Crystal & Case & Functional & Remark & C-H distance in the transition state (breaking bond) [Å] & Magnitude of the transition state's imaginary frequency (rigid slab) [cm-1] & Net Bader charge on the adsorbate in the transition state [e] \\
\hline
reaction Ru(acac)2(CO)2* → Ru(CH3C(O)CHC(CH2)O)(acac)(CO)2* + H* on Ru(0001) precovered with 13.2 Al per nm² & 1.59 nm² cell, acac: acetylacetonate & rev-vdW-DF2 & the surface itself rearranges; the search may have missed a lower arrangement of the layer & 1.67 & 752 & -4.71 \\